Task: estimate the ωB97M-V/SMD//B3LYP-D4 result for the aqueous cleavage of the Si-O bond of Si(OSiH3)(OH)2-OH (a cluster model of SiO2) by water (3 further explicit waters, in pure water, associative path) (remark: this method missed its lab check).
Answer: electronic energy of the third intermediate (an adduct) with respect to the isolated reactants -11.1 kJ mol⁻¹, electronic energy of the fourth saddle point (Si–O dissociation step) relative to the separated-reactant asymptote -3.2 kJ mol⁻¹ and relative electronic energy of the product complex (separated reactants set to zero) -39.3 kJ mol⁻¹

Task: estimate the ωB97M-V/SMD//B3LYP-D4 result for the aqueous reaction Si(NH2)2(OH)-NH2 + F⁻ (Si–N cleavage, SiN_x cluster model) (with 3 extra explicit water molecules and 1 M etchant, via an associative route) (remark: this method missed its lab check).
Answer: electronic energy of the third intermediate (an adduct) with respect to the isolated reactants -43.5 kJ mol⁻¹